Simulation summary

crystal, symmetry, case, theory, mean distance from V to its 16 nearest neighbours [Å]
Ti₂TaVMo₂, Pmma, 2:2 superlattice, PBEsol, 3.036